Calculated properties

Compound & Symmetry & System & Functional & Remark & Voronoi atomic spin population ρ [electrons] \\
\hline
polar orthorhombic HfO2 & Pca21, no. 29 & N atom occupying an O lattice site complexed with a Sc atom occupying a Hf lattice site (N_O–Sc_Hf), charge +1, spin 1/2, on the O site with 3 Hf at a mean 2.10 Å, about C1 symmetry, nucleus: Hf with 6 O at 2.04 to 2.21 Å and 1 N at 2.19 Å, 2.19 Å from the atom with the most spin & r²SCAN on HSE06 geometries & the electron may be partly the host's own & -0.009 \\
4H-SiC & - & C on the Si site complexed with a N atom occupying a C lattice site (C_Si–N_C), 4H polytype, charge 0, spin 1/2, on the hexagonal site of C and the quasi-cubic site of Si, about Cs symmetry, nucleus: Si with 4 C at 1.88 to 1.91 Å, 2.66 Å from the atom with the most spin & PBEsol on HSE06 geometries & - & 0.040 \\